DFT results

formula  symmetry  case  functional  result
OsN2  Pnnm  -  HSE06  frequency of the lowest Γ-point optical mode (negative values denote imaginary frequencies) 178.6 1/cm
Sr$_2$Se$_3$  I4$_1$md, no. 109  -  HSE06  theoretical E$_g$ 1.30 eV
V5RuGa2  P-4m2  -  r2SCAN+SOC  formation energy from the elements -0.37 eV atom⁻¹
GaCd$_2$CuSe$_4$  I-4, no. 82  (110)-plane biaxial strain: -3.6%  r²SCAN  strain-induced change in total energy 19.41 meV/atom; mean in-plane normal stress in the tension-positive convention -3.434 GPa
Rh$_4$W  I4/mmm, no. 139  -  MACE-MPA-0 (machine-learned potential)  B$_0$ 272 GPa
CuW$_2$Ta$_2$  I4/mmm, no. 139  -  optB86b-vdW  DOS within ~0.2 eV of E$_F$ 0.629 states/eV per atom
FeVY$_2$O$_2$Se$_4$  C2/m, no. 12  -  HSE06  theoretical E$_g$ 0.00 eV
CsNaMnTe2  I-4m2  -  PBEsol  cell volume per atom 33.8 Å³/atom